Calculated properties

Q: What does r2SCAN meta-GGA give for Ti on Si's site in β-Si3N4 (P63/m)?
A: The transition level above valence band (0/-1) is 3.22 eV and the transition level above valence band (-1/-2) is 4.75 eV.

Task: estimate the r2SCAN meta-GGA result for the (100) face of Zn2AgSc3 (P4/mmm, #123) (half a layer of AgZn2 termination above 3 Sc).
Answer: tensile surface stress averaged over directions 1.2 N/m

Task: estimate the r2SCAN meta-GGA result for a small electron polaron in Al2BiS4 (P4/nnc, #126).
Answer: trapping energy 0.44 eV, level below conduction band 1.31 eV and distortion energy 0.87 eV

Task: estimate the r2SCAN with HSE06 band edges result for a vacancy on the tellurium sublattice in beta-tellurium(VI) oxide.
Answer: zero phonon line (electron capture at charge +4) 1.60 eV, relaxation energy (electron capture at charge +4) 0.60 eV, mean phonon energy (electron capture at charge +4) 66 meV, lower bound on the Huang Rhys factor (electron capture at charge +4) 9.1, classical barrier to nonradiative capture (electron capture at charge +4) 0.41 eV and emission peak if radiative (electron capture at charge +4) 1.00 eV

Task: estimate the r2SCAN meta-GGA result for the (101) face of IrMoTa6 (I4/mmm, #139) (half a layer of Ir termination above Ta).
Answer: surface energy 3.24 J/m²

Q: What does r2SCAN with HSE06 band edges give for a zirconium-on-lutetium substitution in perovskite lanthanum lutetium oxide (remark: further charges may be stable)?
A: The zero phonon line (hole capture at charge 0) is 5.10 eV, the relaxation energy (hole capture at charge 0) is 0.89 eV, the mean phonon energy (hole capture at charge 0) is 64 meV, the lower bound on the Huang Rhys factor (hole capture at charge 0) is 14.0, the classical barrier to nonradiative capture (hole capture at charge 0) is 4.99 eV and the emission peak if radiative (hole capture at charge 0) is 4.21 eV.

Q: What does r2SCAN meta-GGA give for the (001) surface of Ir4Ge3Si (Pm) (ending in Ge over Ir)?
A: The mean surface energy is 1.62 J/m² and the mean tensile surface stress averaged over directions is -0.7 N/m.

Q: What does r2SCAN+rVV10 with HSE06 band edges give for a lithium-on-magnesium substitution in ZnMgSe2 (P3m1, #156) (remark: further charges may be stable)?
A: The unpaired electrons (charge 0) is 1 and the unpaired electrons (charge -1) is 0.00.